Computed values

crystal	case	method	remark	thermodynamic charge-state transition energy (+1/0) measured from the valence band top of amorphous ZrO2 [eV]
interstitial oxygen near the interface between amorphous ZrO2 and the underlying amorphous Al2O3	distance to interface 1 = 4.9 Å, in a-Al2O3, local coordination 2 Al + 1 O at q = +2, 4 Al at q = -2	HISS	one site in one model; the same calculation in HSE06 missed its lab check	1.67